Compound, Case, Method, Remark, Result
gaseous Ru(CO)(N2), name: carbonyl(dinitrogen)ruthenium, ωB97M-V without VV10//ωB97X-D3(BJ), -, dipole moment 2.36 D
clean Pt(111), "reaction BuPO3H2 → C4H10O3P* + H* (by C-H scission; BuPO3H2 = butylphosphonic acid), 1.07 nm² surface unit cell", r²SCAN+rVV10, its electronic state is in doubt, atoms-in-molecules (AIM) charge of the reacting Pt atom at the transition state 0.04 e; atoms-in-molecules (AIM) charge of the reacting C atom at the transition state -0.11 e; atoms-in-molecules (AIM) charge of the reacting H atom at the transition state 0.09 e
reaction 4 AlH3(N(CH3)3)(g) + RuOF4(g) → Ru(s) + 4 AlF(g) + 4 N(CH3)3(g) + 5 H2(g) + H2O(g), -, rev-vdW-DF2, "this method missed its lab check, putting depositions too far uphill", "electronic energy change of the reaction, ΔE -4.43 eV; thermodynamic driving force as ΔG of reaction at 200 °C, each gas at 1 bar -10.43 eV; thermodynamic driving force as ΔG of reaction at 300 °C, each gas at 1 bar -11.62 eV; thermodynamic driving force as ΔG of reaction at 400 °C, each gas at 1 bar -12.82 eV"
vacuum-separated ZrO2 (100) slab containing 6 cation planes and constructed from the non-centrosymmetric orthorhombic structure (space group Pca2_1), "polar axis c, 1×2 cell, bare, doped with 2 N for O and 1 O vacancy per 51 Å² cell, dopants in the outermost cation layer", LDA on r²SCAN+rVV10 geometries, the same calculation in r2SCAN+rVV10 missed its lab check; the doped film is only metastable; the doped film is only metastable with the dopants in the middle, segregation energy relative to the middle of the film (negative if favorable) -0.343 eV per N